compound, system, theory, remark, result
"Cl-covered Si(001)-2×1, strained by +1.5% in its plane", "reaction Ge (second layer) + Si (top layer) → Ge (top layer) + Si (second layer) (direct exchange between the top two layers; the two bonded atoms swap places directly, with no adatom or vacancy to help), 2.44 nm² cell", transition-state theory on HSE06-D3(BJ)//r²SCAN+rVV10, not checked against measurements, "log k (base 10, s⁻¹), 400 °C -12.0; log k (base 10, s⁻¹), 600 °C -6.1; log k (base 10, s⁻¹), 800 °C -2.4; log k (base 10, s⁻¹), 1000 °C 0.2"
amorphous SiO2 with 4.1 OH per nm², "reaction O-H* + SiHMe(OEt)2 → O-SiHMe(OEt)* + EtOH (first ligand exchange), 1.45 nm² cell", transition-state theory on HSE06-D3(BJ)//r²SCAN+rVV10, r2SCAN+rVV10 missed its lab check on barriers; one patch of a glass that a learned potential made, log10(k/s⁻¹) from the adsorbed state at 100 °C -3.9; log10(k/s⁻¹) from the adsorbed state at 200 °C -0.3; log10(k/s⁻¹) from the adsorbed state at 300 °C 1.9; log10(k/s⁻¹) from the adsorbed state at 400 °C 3.5
(2×1)-reconstructed Si(001) slab with the remaining surface sites capped by Cl atoms, "reaction SiH2Br2(g) → SiH2Br* + Br* (dissociative adsorption) at the two atoms of one dimer (bare Si and bare Si), calculated in a cell of 2.36 square nanometers", transition-state theory on rev-vdW-DF2//r²SCAN+rVV10, r2SCAN+rVV10 missed its lab check on barriers, log10(k/s⁻¹) from the adsorbed state at 1000 °C 11.6